compound; symmetry; case; functional; remark; result
Mg1 P1 Pt5; P4/mmm, No. 123; -; r2SCAN meta-GGA; -; volume 15.2 A^3/atom
Ag1 Co3 Nb1 Ni1; R3m, No. 160; -; DFT (PBEsol); -; formation energy -0.05 eV per atom
Co1 Ni1 S2; R-3m, No. 166; -; r2SCAN meta-GGA; -; "ρ_calc 4.903 g cm⁻³; mean NN distance 2.150 Å; unit-cell parameter a 3.274 Å; unit cell dimension c 19.89 Å; mean distance d_avg of the 4 nearest atoms from the S site 2.207 Å"
trimanganese silicide; Fm-3m, No. 225; uniaxially strained by -3.6% along [001]; PET-OMat-S (machine-learned potential); -; "elastic strain energy 12.03 meV atom⁻¹; uniaxial stress (tension positive) -9.724 GPa"
ordered LiMg0.5Hg0.5F3; R3, No. 146; uniaxially strained by +3% along [0001]; MACE-MPA-0 (machine-learned potential); -; volume 12.2 A^3/atom
CaFeMnP2; I-4m2; -; DFT (PBEsol); -; K0 104 GPa
Ti5Co; P4/mmm; -; BEEF-vdW; without LO-TO splitting; highest phonon wavenumber at q = 0 (without LO–TO splitting) 285 cm^-1
Cs1 Hg1 Li1 S2; I-4m2, No. 119; -; PET-MAD-S 1.6 (machine-learned potential); -; lowest optical-branch frequency at the BZ center (negative for an imaginary mode) 42.99 cm^-1